| Formula | Symmetry | Method | Result |
|---|---|---|---|
| MgCdZn2Sn2O8 | C2/m | PBEsol | mean Mg–neighbor distance (6 nearest neighbors) 2.109 Å; mean Cd–neighbor distance (6 nearest neighbors) 2.236 Å |
| calcium magnesium tungsten oxide CaMg₅W₂O₁₂ | No. 2 | r2SCAN | mean Mg–neighbor distance (6 nearest neighbors) 2.194 Å |